With DFT-HSE06, we obtain for monoclinic BiScO₃ (remark: without LO-TO splitting) a top zone-centre optical mode of 667 cm⁻¹.
Calculations on La₃AgGeS₇ [P6₃, No. 173] with DFT-r2SCAN (remark: without LO-TO splitting) yield a top zone-centre optical mode of 418 cm⁻¹.
With DFT-r2SCAN, we obtain for GaAlN2 [P3m1] (remark: without LO-TO splitting) a top zone-centre optical mode of 720 cm⁻¹.
Calculations on BaMo₃O₁₀ [P2₁/c, No. 14] with r2SCANh (remark: without LO-TO splitting) yield a top zone-centre optical mode of 1026 cm⁻¹.